First-principles data

1. InGaZnO4 (space group R3m) doped with 1.4×10²¹ cm⁻³ V on 11.1% of the Ga sites, Ga and Zn ordered into separate layers, periodic C_1h impurity centers in the neutral charge state, lattice vectors from r2SCAN before doping, SOC off: TASK on r2SCAN geometries (remark: not checked against measurements; another form is close in energy, and other methods may prefer it) mean energy of the second-lowest minority-spin vanadium d level in the conduction band above the valence band maximum 5.92 eV, second-lowest minority-spin V d conduction-band level, bottom above the VBM 5.80 eV, top of the second-lowest minority-spin V d level in the conduction band above the valence band edge 6.07 eV, electron occupancy of the next-to-lowest minority-spin V d level lying in the conduction band 0.0 %, V character of the second-lowest minority-spin V-d level in the CB 62 %